First-principles data

Q: What does DFT-PBEsol give for the band of the C-C stretch of CH bonded to two C and Hf (the lower in wavenumber of 2 such; 2 modes per cell) at the reacting site before the step O-Hf(C5H5)2Cl* + H2O → O-Hf(C5H5)2(OH)* + HCl (earlier: HfCp2Cl2 binds at O-H and loses Cl as HCl) on α-cristobalite SiO2(101) with 4.9 single silanols per nm² (1.6 nm² cell) (remark: not checked against measurements; rough, from few k-points)?
A: The I<sub>IR</sub> per cell (in-plane, x + y) is 1.8 km/mol.